tetragonal CsPb2Cl5 was studied in r2SCAN+rVV10, where its energy separation between the two highest valence bands equals 0.00 eV.

rhombohedral LaZnAsSe in R-3m was studied in r2SCAN+rVV10, where its energy separation between the two highest valence bands equals 0.00 eV.